Computed values

Q: What does HSE06 hybrid DFT give for a Li–F defect pair (Li_{Ga}–F_{O}) in β-gallium sesquioxide (most stable configuration of each charge state) (remark: the supercell may bias an open shell's anisotropy; not checked against measurements)?
A: The lowest principal value of the elastic dipole (positive if it expands the crystal) (charge 0) is -0.5 eV, the middle principal value of the elastic dipole (positive if it expands the crystal) (charge 0) is 1.7 eV and the highest principal value of the elastic dipole (positive if it expands the crystal) (charge 0) is 3.4 eV.